VMoN2 (P-6m2), (11-20) surface, 4.2 Å film; PET-MAD-S 1.6 (machine-learned potential); surface formation energy: 2.83 J/m^2
ScYSi2O7 (#5), point defect V_Si^{0}, relative to the pure elements, supercell of 33 atoms; PET-OMat-S (machine-learned potential); formation energy: 14.75 eV
Bi2Sb2Se3Te3 (#8); LDA (remark: doubtful: it relaxed to a cell whose proportions differ from the given one's by over 8%); average volume per atom: 29.5 Å³/atom
cuprite cuprous oxide (111), thickness t = 9.8 Å; LDA (remark: doubtful: it includes the strain energy of another functional's geometry); surface formation energy: 1.08 J/m^2
InN (indium nitride), (11-20) facet, thickness t = 5.3 Å; PW91; EA: 4.83 eV [observed: InN (P63mc): electron affinity = 5.8 eV]
CdTe (cadmium telluride), thin film exposing the (110) face, thickness ≈ 12 Å, S substituted for the outermost Te; PBEsol+D3(BJ); EA: 4.71 eV
HfSnMoS6, 2D sheet; r2SCAN; highest Γ-point phonon frequency of the simulation cell: 337.9 cm⁻¹
BaMgMnO3 (#5); r2SCAN; largest local spin magnetic moment μ_spin: 4.362 Bohr magnetons
Pt4Se7Te, point defect Sb_Se (site 6 of 7) in a sheet, doped with 7.14% antimony; PBE (remark: doubtful); E_vac − E_F: 5.19 eV
monoclinic Cr3S4 (001), thickness t = 5.4 Å; PBE; electronic density of states near the Fermi level (within about 0.2 eV): 0.733 states/eV per atom; spin polarisation in the vicinity of the Fermi level: 28.94 %; largest local spin magnetic moment μ_spin: 2.188 Bohr magnetons
Zn2SSe (#115); PBEsol; a-axis length: 3.884 angstrom; unit cell dimension c: 5.490 angstrom
Al4As2PSb (#6), point defect V_P^{0}, 32-atom host supercell; PBE; average outward breathing displacement of the defect's nearest neighbours: -0.148 angstrom; max. displacement of host atoms: 0.731 angstrom
HfSnO4 (110) (#141), thickness t = 9.6 Å; r2SCAN; surface formation energy: 1.13 J/m^2
NaNbO3 (R3c), (11-20) surface, 5.5 Å film; PBEsol; EA: 2.47 eV
diamond cubic Si (Fd-3m), (110) surface, 5.8 Å film, hydrogen-capped; PET-MAD-S 1.6 (machine-learned potential); surface formation energy with respect to the bulk and H2 molecules: 0.239 J/m^2
beta-germanium nitride (0001), thickness t = 4.6 Å; r2SCAN; E_vac − E_VBM: 6.31 eV
Ga5AlN6 (#157); PET-OMAD-S (machine-learned potential); enthalpy of formation: -0.76 eV/atom
Mg4Ag5Cd (#123); PBEsol+D3; electronic density of states near the Fermi level (within about 0.4 eV): 0.277 states/eV per atom
AlIn2GaN4 (#111); PET-OMat-S (machine-learned potential); average volume per atom: 13.5 Å³/atom
Mg2ZnCuO4 (#6); PBEsol; electronic density of states near the Fermi level (within about 0.4 eV): 0.357 states/eV per atom; spin polarisation in the vicinity of the Fermi level: -59.09 %; largest local spin magnetic moment μ_spin: 0.553 Bohr magnetons
FeSi-type cobalt monosilicide, point defect Zn_Si, 1-in-16 replacement; PBE; energy of substitution: 1.29 eV
trigonal tellurium (0001), thickness t = 6.0 Å; BLYP; E_vac − E_VBM: 5.08 eV [observed: Te (P3121): ionisation energy = 4.9 eV (photoemission threshold)]
W2Se3Te (#156), point defect Sb_Te, 1-in-4 replacement; PBE+D3(BJ); a-axis length: 3.325 angstrom; unit cell dimension c: 13.04 angstrom; doped-site bond distance d_avg, averaged over the 3 nearest neighbours: 2.780 angstrom; relative change in volume per atom: -0.414 %
Ga2CS (#8), with +3.6% equibiaxial strain parallel to (10-10) in the ordered crystal's frame; HSE06@PBE; computed largest energy gap near the Fermi level: 1.698 eV; computed energy gap between occupied and unoccupied states: 1.698 eV
α-magnesium hydride (100), thickness t = 6.8 Å; PET-MAD-S 1.6+D3(BJ) (machine-learned potential); surface formation energy: 0.81 J/m^2
InCu3O2 (0001) (#166), thickness t = 9.7 Å; r2SCAN; E_vac − E_VBM: 4.49 eV
NiAl5 (#65), point defect Al_Ni^{0}, 36-atom host supercell; optB88-vdW; electronic density of states near the Fermi level (within about 0.4 eV): 0.428 states/eV per atom
RuNiAgAl2 (#107), point defect Pt_Ag, 1-in-5 replacement; PBEsol; electronic density of states near the Fermi level (within about 0.4 eV): 0.477 states/eV per atom
Ga4AsN3 (#215), point defect V_N^{0}, relative to the pure elements, supercell of 32 atoms; RPBE (remark: doubtful: it includes the strain energy of another functional's geometry); formation energy: -0.07 eV
Cu3Sn (0001) (#194), thickness t = 4.2 Å; LDA (VWN) (remark: doubtful: it includes the strain energy of another functional's geometry); surface formation energy: 1.30 J/m^2
Hf3ZrSSe7 (#8), 2D sheet, 2-layer stack; HSE06@PBE; computed energy band gap: 1.23 eV
epsilon-molybdenum trioxide, 2D sheet, 3-layer stack; r2SCAN+rVV10; E_vac − E_VBM: 8.86 eV [observed: MoO3 (Pnma): ionisation energy = 9.5 eV]